Simulation summary

Crystal, Symmetry, Case, Theory, Length of the most stretched Al–N bond at 0% tensile strain [Å], Length of the most stretched Al–N bond at 1% tensile strain [Å], Length of the most stretched Al–N bond at 2.5% tensile strain [Å], Length of the most stretched Al–N bond at 5% tensile strain [Å], Length of the most stretched Al–N bond at 7.5% tensile strain [Å], Length of the most stretched Al–N bond at 10% tensile strain [Å]
aluminum nitride, "P63mc, #186", "ordered alloy with Ga substituting for 1 of 8 Al atoms, wurtzite, charge-neutral Al7GaN8 supercell, space group P3m1, uniaxial tension along [0001], other stress components relaxed", r²SCAN, 1.907, 1.917, 1.933, 1.966, 2.007, 2.059